r2SCAN with HSE06 band edges run on CaCu2S2 (P-3m1), interstitial S, in the growth that favours it most (remark: further charges may be stable) finished: ΔE_f(q = 0) with the Fermi energy at the VBM = 2.83 eV, ΔE_f(q = -1) with the Fermi energy at the VBM = 4.78 eV, ΔE_f(q = -2) with the Fermi energy at the VBM = 6.43 eV